Computed values

- the reaction CH3CH2CH2* → CH3CHCH2* + H* on N-terminated ε-TaN(10-11): harmonic transition-state theory on optB88-vdW//rev-vdW-DF2 (remark: the same calculation in rev-vdW-DF2 missed its lab check on barriers) lg(k_fwd/s⁻¹) at 200 °C 11.3, lg(k_fwd/s⁻¹) at 300 °C 11.7, lg(k_fwd/s⁻¹) at 400 °C 11.9, lg(k_rev/s⁻¹) at 300 °C, site-normalised, unit coverages 4.1
- amorphous SiO2 with 4.1 OH per nm², reaction O-H* + Mo(NtBu)2(NMe2)2 → O-Mo(NtBu)(NHtBu)(NMe2)2* (Mo(NtBu)2(NMe2)2 = bis(tert-butylimido)bis(dimethylamido)molybdenum), 1.45 nm² cell: r²SCAN+rVV10 (remark: this method missed its lab check on barriers; a lower path may exist; one patch of a glass that a learned potential made; the reference surface relaxed to a lower form; the slab has a lower form) ΔE‡ relative to the separated reactants -1.30 eV
- an isolated pair of neutral B and Ca atoms, lowest electronic state found, relative to the separate atoms: scalar-relativistic r²SCAN (remark: not checked against measurements) interaction energy at a separation of 0.35 Å 703.2 eV, interaction energy at a separation of 0.4 Å 505.6 eV, interaction energy at a separation of 0.45 Å 376.9 eV, interaction energy at a separation of 0.5 Å 290.0 eV, interaction energy at a separation of 0.6 Å 180.8 eV, interaction energy at a separation of 0.7 Å 112.1 eV
- orthorhombic HfO2 in Pca21, Ta_{i}, in the lowest form on its migration path: HSE (remark: depends on the cell's size; a rival form or path lies close; the supercell may bias an open shell's anisotropy; not checked against measurements) lowest principal value of the force dipole tensor at defect charge q = +2, Fermi level at the top of the valence band (positive when it dilates the crystal) 19.0 eV, second-largest principal value of the elastic dipole tensor Pij at q = +2 with the Fermi level at the valence band edge (positive sign for expansion) 26.4 eV, maximum eigenvalue of the elastic dipole tensor Pij for q = +2 and EF = E_VBM (positive = expansive) 29.7 eV
- clean Ge(001)-2x1, Si top layer, reaction SiH4(g) → SiH3* + H* (dissociative adsorption) at the two atoms of one dimer (bare Si and bare Si), 2.56 nm² cell: r²SCAN+rVV10 d(Si–Si) at the TS (bond formed) 2.83 Å, transition-state interatomic distance of the H–Si bond made in the reaction 1.61 Å, TS bond length of the Si–H bond that is cleaved 1.70 Å, lower bound on the imaginary vibrational wavenumber of the transition state 162 cm^-1
- cubic Mo in Im-3m, unsupported 4.01-nm-thick nanosheet with (110) faces, made, 18 atomic layers, 300 K, current along [001]: RPBE on rescaled r²SCAN geometries (remark: not checked against measurements) ballistic electrical conductance per unit width with a rigid -0.2 eV shift of the Fermi level 61.2 G₀/nm, ballistic electrical conductance per unit width with a rigid -0.1 eV shift of the Fermi level 62.3 G₀/nm, ballistic electrical conductance per unit width with a rigid +0.1 eV shift of the Fermi level 67.8 G₀/nm, ballistic electrical conductance per unit width with a rigid +0.2 eV shift of the Fermi level 73.1 G₀/nm
- gas-phase reaction MoCl5 + Si(OCH3)(OSiH3)3 → Mo(CH3O)Cl4 + SiCl(OSiH3)3, second reactant: a molecular model of a methoxy group; surface modeled: silica: transition-state theory with Eckart tunneling on ωB97M-V//ωB97X-D3(BJ) (remark: not checked against measurements) log₁₀ of the rate coefficient in cm³ molecule⁻¹ s⁻¹ at 100 °C in the high-pressure limit -22.7, log₁₀ of the rate coefficient in cm³ molecule⁻¹ s⁻¹ at 200 °C in the high-pressure limit -21.7, log₁₀ of the rate coefficient in cm³ molecule⁻¹ s⁻¹ at 300 °C in the high-pressure limit -20.9, log₁₀ of the rate coefficient in cm³ molecule⁻¹ s⁻¹ at 400 °C in the high-pressure limit -20.4
- an extra Al atom in amorphous W50Si20N30, relaxed from the largest voids, mean over sites: r²SCAN (remark: a learned potential made the glass) Bader charge of Al at the saddle point of the lowest-barrier hop 2.03 e, Bader atomic volume of Al at the saddle point of the lowest-barrier jump 5.5 Å^3, local magnetic moment of Al at the transition state of the lowest-barrier jump 0.0 μ_B, shortest interatomic distance to Al at the saddle point of the minimum-barrier jump 2.08 Å
- CsCl-type IrAl(110) with one adsorbed F atom per cell, 101 Å² surface cell: PBEsol + Boltzmann transport (remark: the same calculation in r2SCAN missed its lab check on pure metals; a wider cell would probably scatter more) fraction of drift momentum lost in surface scattering, 1 - p (0 if specular) 0.247, thickness-normalized surface resistivity contribution, Δρ·t per surface, thick film, current-direction average 10.08 μΩ cm nm, surface-scattering contribution to the resistivity–thickness product per surface, thick-film limit, current along [001] 1.87 μΩ cm nm, surface-scattering contribution to the resistivity–thickness product per surface, thick-film limit, current along [1-10] 18.04 μΩ cm nm, diffuse-scattering cross-section of a single defect 1.5 Å², ρt (defective) − ρt (clean), scaled to an areal defect density of 1 nm⁻² 0.59 μΩ cm nm
- HfZrO4 in Pc, Mg on Hf's site, net spin 1 μB at charge +1 and 0 μB at charge 0, in a metastable form at charge 0: DD-r²SCAN + one-dimensional multiphonon theory with HSE06 coupling (remark: the same atoms are lower as another defect; the host also self-traps holes; from an extrapolated curve; such values missed their lab check badly, and real capture can be far faster) direct MPE hole capture cross section at 300 K (initial charge 0) 8.1e-15 cm²
- dimerized Si(100) (2×1) precovered with one H per dimer atom and loaded with an additional 1.7 HCl per nm², recoil ejection of SiH2 from the surface, kick along the outward normal to the group SiH2 as a whole, which has 2 Si-Si bonds to the surface and whose Si lies 1.82 Å below the highest atom, 1.18 nm² cell at 0 K, one trajectory after a recoil of 6.457 eV: r²SCAN molecular dynamics restoring force on SiH2 at 206.84 fs 0.04 eV/Å, restoring force on SiH2 at 284.62 fs 0.02 eV/Å
- rutile TiO2/GeO2 (100) superlattice, 7 and 1 cation planes in turn, stress-free, space group P2/m: r²SCAN+rVV10 (remark: not checked against measurements) ECoN(Ge) 6, maximum displacement of germanium atoms from their ideal sites 0.00 Å, maximum displacement of oxygen atoms from their ideal sites 0.09 Å
- gaseous Sr(OH)2⁻, doublet, anion of: dihydroxostrontium: ωB97X-D3(BJ) central atom–ligand distance d(Sr–O) 2.216 Å, angle between two Sr–O bonds 122 deg
- alpha-Al2O3 in R-3c, Bi on Al's site, neutral: HSE on-site spring constant k_min of bismuth in the most compliant direction 18.2 eV/Å², middle eigenvalue of the on-site force-constant matrix of Bi 31.3 eV/Å², maximum principal value of the onsite force-constant tensor Φii of the bismuth atom 31.3 eV/Å²
- InGaZnO4 in P2/m, Zr on Ga's site, with its cations ordered, in its lowest form at each charge: DD-r²SCAN (remark: not checked against measurements) lowest principal value of the force dipole tensor at defect charge q = +1, Fermi level at the top of the valence band (positive when it dilates the crystal) 9.5 eV, second-largest principal value of the elastic dipole tensor Pij at q = +1 with the Fermi level at the valence band edge (positive sign for expansion) 9.5 eV, maximum eigenvalue of the elastic dipole tensor Pij for q = +1 and EF = E_VBM (positive = expansive) 18.1 eV
- zirconium substituted on the hafnium site at the 180° domain wall on (100) in ferroelectric Pca2_1 HfO2, with the tetragonal pattern kept and the polar layers in register, charge 0, defect at (0, 0, 0) of the non-polar parent's cell, one defect per 51 Å² of wall, wall moving with oxygen staying in its cation tetrahedron: LDA on r²SCAN+rVV10 geometries (remark: not checked against measurements; the fixed cell favours places midway through a step; depends on the cell's width) barrier to the wall stepping through the defect in the more favourable direction 0.260 eV, energy barrier for the DW to step through the point defect, hard direction of motion 0.260 eV, maximum cumulative energy rise as the domain wall passes the defect, easier direction 0.323 eV, ΔE_barrier for the DW to pass the defect, overall, harder direction 0.324 eV